With r2SCAN+rVV10, we obtain for the tetragonal AuBr(001)/tetragonal Rb₂HgO₂(110) interface, coincidence cell 3 a separation work of 0.241 J/m2, a minimum distance across the interface d_min of 3.13 angstrom and an interface dipole (ID) of 0.356 eV.